Computed values

- CaLaNi2P2 [P-3m1]: r²SCAN E_form -1.16 eV/atom